Calculated properties

Formula  Symmetry  Functional  Mean Born charge of Pd [e]  Largest principal refractive index
PdPtGe₂Se₂  P2₁  derived from perturbation theory for the dielectric response (r2SCAN)  -2.06  4.79